Calculations on the ligand transfer F* + Ga(CH3)3 → CH3* + GaF(CH3)2, which hands CH3 to a top Ga atom (originally bonded to 3 F and 2 O) on fluorinated β-Ga2O3(010), with 11.6 F per nm² (1.37 nm² cell) with rev-vdW-DF2//r2SCAN+rVV10 (remark: r2SCAN+rVV10 missed its lab check on barriers; no saddle was found; the barrier from the intact adsorbed state is unknown; the product has a lower form; the surface is metastable, as it has a lower form) yield an overall barrier (largest rise from any state to a later one, desorption included) of 2.51 eV.

Calculations on the reaction O-H* + Hf(MeCp)2Me(OMe) → O-Hf(MeCp)2Me* + MeOH (Hf(MeCp)2Me(OMe) = methoxo(methyl)bis(methylcyclopentadienyl)hafnium) at a full inhibitor layer of acetylacetone (enol) (bound by Hacac + OH* → C5H7O2* + H2O; 3.3 per nm²), less one molecule per cell, on amorphous HfO2 with 6.7 OH per nm² (1.19 nm² cell) with r2SCAN+rVV10 (remark: not checked against measurements; a spectator ligand has slipped on or left its metal; one patch of a glass that a learned potential made) yield a transition-state energy (relative to the separated reactants) of 1.36 eV, an activation barrier (from the adsorbed state) of 2.23 eV and a shift of the transition-state energy by the inhibitor (inhibited less uninhibited surface, each at its best site) of 2.07 eV.

With PBEsol on r2SCAN geometries, we obtain for interstitially incorporated Al in amorphous Ta₃₆Si₁₄N₅₀ (starting positions at the largest voids, after relaxation, mean over sites) (remark: the same calculation in r2SCAN missed its lab check; a learned potential made the glass; the glass settled further at some sites; single hops understate the barrier to diffusion) a barrier of the easiest single hop of 1.37 eV and a solution energy at the easiest hop's saddle (against bulk Al) of 0.59 eV.

Calculations on F substituting for O in a TiN(001)/monoclinic ZrO₂(010)/TiN(001) stack carrying 5.5 extra O atoms per nm² (distance to the outermost electrode plane 2.0 Å, interface 1, neighbours: 1 Ti, 2 Zr, sheet density 9.2×10¹³ cm⁻²) with DFT-PBEsol (remark: one site in one model; not checked against measurements) yield a formation energy at the electrode's Fermi level (against F2 molecules and O2 molecules) of -0.80 eV.

Calculations on w-GaN:Gd with Gd at 4.17% of cation sites (zero pressure, one Ga₄₆Gd₂N₄₈ SQS) with DFT (r2SCAN) (remark: not checked against measurements) yield a static permittivity perpendicular to c (at fixed strain) of 9.96 and a static permittivity along c (at fixed strain) of 11.08.

With DFT (r2SCAN), we obtain for a free-standing 0.84 nm thick (100) film of PtSi (Pnma) (12 atomic layers, both faces Si-terminated and cut 0.96 Å above the next Pt layer, 300 K, current along [001]) (remark: not checked against measurements) a ballistic conductance per width of 3.81 G₀/nm, a ballistic conductance per cross-sectional area of 0.350 ×10¹⁵ S/m², a ratio to the bulk's ballistic conductance per area of 0.895 and a ratio to the bulk's conductivity (at the same constant relaxation time) of 0.629.

Calculations on a Zn atom (neighbours O at 1.90, 1.90 and 2.11 Å; nearest metal Ga at 2.89 Å; 2.04 Å from the defect) at an O vacancy (charge +1; the missing O was bonded to 2 Ga and 1 Zn; nearest metals Ga at 1.8 Å, Zn at 2.0 Å, Ga at 2.7 Å, Ga at 3.2 Å and Ga at 3.7 Å) in amorphous gallium zinc oxide with an atomic Ga:Zn ratio of 5:1 with LAK on r2SCAN geometries (remark: not checked against measurements; a learned potential made the glass; the isotropic part lacks core polarization; this form is never the stable one in HSE06) yield an isotropic ⁶⁷Zn hyperfine coupling of 91.0 MHz, a principal ⁶⁷Zn hyperfine value (smallest in size) of 84.0 MHz, a principal ⁶⁷Zn hyperfine value (middle in size) of 87.0 MHz and a principal ⁶⁷Zn hyperfine value (largest in size) of 103 MHz.

With LAK ΔSCF on r2SCAN geometries, we obtain for the nearest metal to an H on metal at an O vacancy holding one H (charge +1) in amorphous In-Ga-Zn-O (In:Ga:Zn = 5:1:6) (remark: not checked against measurements; a learned potential made the glass) a scatter (1σ) of the core-level Ga 2p binding-energy shift (over 4 sites where that is Ga) of 0.19 eV and a scatter (1σ) of the core-level In 3d binding-energy shift (over 4 sites where that is In) of 0.11 eV.